Computed values

[r²SCAN+rVV10] NaTl3Se4 (space group I422): density ρ = 7.33 g/cm³, formation energy ΔEcp relative to the most competing phases = 13 meV atom⁻¹, atomization energy per atom = 2.89 eV/atom
[r2SCAN meta-GGA] LiIrO3 (space group R3c): density ρ = 8.55 g/cm³, formation energy ΔEcp relative to the most competing phases = 23 meV atom⁻¹, atomization energy per atom = 4.70 eV/atom, density of states at the Fermi energy = 0.57 per eV per atom
[r2SCAN meta-GGA] InAlTe3 (space group Cc): density ρ = 4.99 g/cm³, formation energy ΔEcp relative to the most competing phases = 3 meV atom⁻¹, atomization energy per atom = 3.06 eV/atom
[r2SCAN meta-GGA] ReAl4 (space group Im-3m): density ρ = 5.03 g/cm³, atomization energy per atom = 4.50 eV/atom, density of states at the Fermi energy = 0.429 per eV per atom; vs observed: ReAl4 (phase not stated): density = 6.485 g/cm³ (X-ray)